Calculated properties

ordered W0.5Mo0.5B2 (space group R-3m) | PET-OMAD-S (machine-learned potential) | energy of formation -0.43 eV/atom
LuLaF6 (space group P2/m) | r2SCAN | calculated band gap 7.10 eV